Compound	Case	Method	Remark	⁹¹Zr quadrupole coupling constant CQ [MHz]
monoclinic ZrO₂	complex formed by Al incorporated on the Zr sublattice and an interstitial H atom (Al_{Zr}–Hᵢ), charge -1, spin 1/2, about C1 symmetry, nucleus: Zr with 7 O at 2.03 to 2.31 Å, 3.92 Å from the atom with the most spin	DD-PBE0 on HSE06 geometries	not checked against measurements; this charge is never the stable one	-31.8